HfI4 (hafnium tetraiodide) (space group C2/c, #15), Hf interstitial (Hf_{i})
functional: r2SCAN+rVV10 with HSE06 band edges
luminescence band width at room temperature for capture of a hole by the defect with charge +1: 0.47 eV

NbVO4 (space group I41md), (100) surface, ending in O over NbVO2, from the bulk band edges
functional: r2SCAN+U
ionisation energy: 6.02 eV

CaMg3SiN4 (space group I41/a, #88), substitutional O on the N site (O_{N}), crystallographic site 16f, atomic coordinates (0.09, 0.42, 0.18)
functional: hybrid DFT (HSE06)
(+/0) level relative to the valence band maximum: 3.37 eV
(+/0) level's depth below the conduction band minimum: 0.33 eV
(0/-) level relative to the valence band maximum: 3.49 eV
(0/-) level's depth below the conduction band minimum: 0.21 eV

GdTi2O5 (space group Pbam), (101) surface, ending in Ti over GdO2, pattern: 1 of 2 that end so
functional: r2SCAN+U
surface formation energy: 1.18 J/m2

FeHP2O7 (space group P21/c), (001) surface, ending in H over Fe, from the bulk band edges
functional: r2SCAN+U
EA: 6.83 eV

Y2IrPtIn4 (space group Amm2), (010) surface, ending in Y2IrPtIn4 over Y2IrPtIn4
functional: DFT (r2SCAN)
vacuum work function: 4.11 eV

ordered Hf0.75Zr0.25O2 (space group P1, #1), substitutional N on the O site (N_{O}), Wyckoff position 1a (0.81, 0.75, 0.74)
functional: hybrid DFT (HSE06)
(3+/2+) level relative to the valence band maximum: 1.20 eV
(3+/2+) level's depth below the conduction band minimum: 4.58 eV

chalcopyrite magnesium silicon phosphide (space group I-42d, #122), Mg vacancy defect (Vac_{Mg}), at the chemical potential limit most favorable to the defect
functional: r2SCAN with HSE06 band edges
formation energy at the VBM for charge state +4: 1.37 eV
formation energy at the VBM for charge state +3: 1.65 eV
formation energy at the VBM for charge state +2: 1.99 eV
formation energy at the VBM for charge state -1: 3.35 eV
formation energy at the VBM for charge state -2: 4.49 eV

novgorodovaite (Ca2(C2O4)Cl2·2H2O), substitutional N on the O site (N_{O}), Wyckoff 8j, x = 0.11, y = 0.32, z = 0.99, at equilibrium with the decomposition phases
functional: r2SCAN with HSE06 band edges
defect formation enthalpy with the Fermi energy at midgap: 3.06 eV

alpha-Al2O3 (space group R-3c), Mg on Al's site next to a vacancy of Al
functional: PBE0
remark: Mg_Al–v_Al(+1) can rearrange into a lower defect; the host may rearrange around Mg_Al–v_Al(+1); Mg_Al–v_Al(0) can rearrange into a lower defect; Mg_Al–v_Al can rearrange into a lower defect
(+/0) level relative to the valence band maximum: 1.47 eV

monoclinic HfO2 (space group P21/c), N on O's site next to a vacancy of O
functional: hybrid DFT (HSE06)
remark: shallow levels aren't counted
lowest stable q: -2 e

ZnTe (zinc telluride), zinc divacancy (Vac_{Zn}–Vac_{Zn})
functional: DFT (r2SCAN)
remark: v_Zn–v_Zn can rearrange into a lower defect
(2-/3-) level relative to the valence band maximum: 0.71 eV
(3-/4-) level relative to the valence band maximum: 1.45 eV

orthorhombic strontium bismuth niobate, (100) slab, terminated by half a layer of O, with Bi beneath
functional: DFT (r2SCAN)
O surface-atom displacement along the outward normal, referenced to the slab center: 0.02 Å

chalcopyrite-type zinc germanium phosphide, Zn vacancy migration, ion charge: 2, path: the easiest
functional: r2SCAN on a learned potential's paths
E_mig: 1.52 eV

BaB2Se4 (space group Cc), interstitial Se, in the growth that favours it most
functional: r2SCAN+rVV10 with HSE06 band edges
defect formation enthalpy with the Fermi energy at midgap: 0.87 eV

GaNbO4 (space group C2/m), O vacancy, site 4i at 0.14 0 0.02
functional: r2SCAN with HSE06 band edges
unpaired electron count at charge +2: 0.00
unpaired electron count at charge 0: 0.00
unpaired electron count at charge -1: 1

Nb2RhPt (space group I4/mmm), (101) surface, ending in Rh over Nb
functional: DFT (r2SCAN)
vacuum work function: 4.38 eV

RbPt2S3 (space group R-3m, #166), substitutional Cl on the S site (Cl_{S})
functional: r2SCAN with HSE06 band edges
unpaired electron count at charge +1: 0.00
unpaired electron count at charge 0: 1
unpaired electron count at charge -1: 0.00

Ti3Ge (space group I-4, #82), (100) slab, Ti-terminated, with Ge and Ti beneath
functional: DFT (r2SCAN)
Ti surface-atom displacement along the outward normal, referenced to the slab center: -0.23 Å

Li3TaO4 (lithium orthotantalate) (space group P2/c, #13), neutral Li vacancy defect (Vac_{Li}), Wyckoff 2e, x = 0, y = 0.11, z = 0.25, lithium-rich growth conditions
functional: DFT (r2SCAN)
unrelaxed formation energy E_f: 5.69 eV

Mg2Ni3Si (space group R-3m), (10-11) surface, ending in half a plane of Ni over Mg
functional: DFT (r2SCAN)
vacuum work function: 3.43 eV

Ga2TeS2 (space group Cc), S vacancy, site 4a at 0.19 0.09 0.61
functional: hybrid DFT (HSE06)
remark: further charges may be stable
(2+/0) level relative to the valence band maximum: 0.36 eV
(2+/0) level's depth below the conduction band minimum: 2.17 eV
(0/2-) level relative to the valence band maximum: 1.98 eV
(0/2-) level's depth below the conduction band minimum: 0.55 eV

Ru2CrGe (space group Fm-3m), (111) surface, ending in Ru over Cr
functional: DFT (r2SCAN)
vacuum work function: 4.46 eV

BaScP (space group P4/nmm, #129)
functional: r2SCAN+rVV10
E_f: -1.11 eV atom⁻¹

lanthanum zirconate pyrochlore, substitutional Nb on the Zr site (Nb_{Zr})
functional: DD-RSH-CAM
(+/0) level relative to the valence band maximum: 4.75 eV
(+/0) level's depth below the conduction band minimum: 1.97 eV
(2-/3-) level relative to the valence band maximum: 6.13 eV
(2-/3-) level's depth below the conduction band minimum: 0.59 eV

Ca3Al2P4 (space group C2/c, #15), substitutional C on the P site (C_{P}), crystallographic site 8f, atomic coordinates (0.16, 0.09, 0.94)
functional: r2SCAN with HSE06 band edges
luminescence band width at room temperature for capture of an electron by the defect with charge 0: 0.38 eV

BiSc6S4 (space group Cmcm, #63), (100) slab, BiSc6S4-terminated, with BiSc6S4 beneath
functional: DFT (r2SCAN)
surface formation energy: 1.14 J/m2

HfS2 (hafnium disulfide) (space group R-3m, #166), substitutional N on the S site (N_{S}), Wyckoff 6c, x = 0, y = 0, z = 0.21
functional: r2SCAN+rVV10 with HSE06 band edges
remark: further charges may be stable
(0/-) level relative to the valence band maximum: 0.09 eV
(0/-) level's depth below the conduction band minimum: 1.72 eV

Ga4SnO7 (space group Pmn21), In on Sn's site
functional: r2SCAN with HSE06 band edges
unpaired electron count at charge +1: 0.00
unpaired electron count at charge 0: 1
unpaired electron count at charge -1: 0.00

LaScCu2Si2 (space group P-3m1, #164), (10-10) slab, terminated by half a layer of LaSc, with CuSi beneath
functional: DFT (r2SCAN)
vacuum work function: 2.61 eV

NiPt2O6 (space group P-31m, #162), (10-11) slab, O-terminated, with O and Pt beneath
functional: DFT (r2SCAN)
directionally averaged tensile surface stress: 2.2 N/m

Fe3Si2O8 (space group P21/c), (101) surface, ending in O over O and SiO2
functional: r2SCAN+U
O surface-atom displacement along the outward normal, referenced to the slab center: 0.11 Å